Simulation summary

| crystal | system | theory | result |
|---|---|---|---|
| gaseous WHEt5 | name: pentaethylhydridotungsten | ωB97M-V//ωB97X-D3(BJ) | change in the cation's energy on relaxing from the neutral's geometry (the cation is rearranged) -2.84 eV; change in the anion's energy on relaxing from the neutral's geometry (the anion is rearranged) -0.72 eV |
| gaseous YCl2(NHtBu) | name: (tert-butylamido)dichloroyttrium | ωB97M-V//ωB97X-D3(BJ) | change in the cation's energy on relaxing from the neutral's geometry (the cation is rearranged) -0.77 eV; change in the anion's energy on relaxing from the neutral's geometry -0.12 eV |
| gaseous SbMe2(OSiMe3) | name: dimethyl(trimethylsiloxo)antimony | ωB97M-V//ωB97X-D3(BJ) | change in the cation's energy on relaxing from the neutral's geometry -0.52 eV |
| gaseous SeMePh | name: methyl(phenyl)selenium | ωB97M-V//ωB97X-D3(BJ) | change in the cation's energy on relaxing from the neutral's geometry -0.08 eV |
| gaseous AsH(OiPr)2 | name: diisopropoxyarsine | ωB97M-V//ωB97X-D3(BJ) | change in the cation's energy on relaxing from the neutral's geometry -0.91 eV |